With DFT (r2SCAN), we obtain for Ti$_3$Ir$_2$CuGaAl$_2$ (space group Amm2, orthorhombic) a volume of 14.8 Å³/atom.
With SG4, we obtain for Mg$_3$Ir$_2$RhSi$_3$ (space group P$\bar{6}$2m, hexagonal) a volume of 14.5 Å³/atom.
With DFT (r2SCAN), we obtain for NaZn$_2$GaO$_4$ (space group I$\bar{4}$2m, tetragonal) (-1% (110) biaxial strain) a volume of 12.1 Å³/atom.
Calculations on Hf$_2$NbSi (space group P4/mmm, tetragonal) with PET-OMAD-S (machine-learned potential) yield a volume of 18.2 Å³/atom.
Calculations on ZrMo (space group P4/nmm) with SOGGA yield a volume of 18.2 Å³/atom.
With DFT (r2SCAN), we obtain for Sc2AlN3 (space group Immm) (+1.2% uniaxial strain along [010]) a volume of 10.5 Å³/atom.
Calculations on SrCaMgP$_2$ (space group Cmc2$_1$, orthorhombic) with PET-OMat-S+D3(BJ) (machine-learned potential) yield a volume of 23.9 Å³/atom.
With DFT (r2SCAN), we obtain for MgZnSn2O6 (space group Imm2) a volume of 16.6 Å³/atom.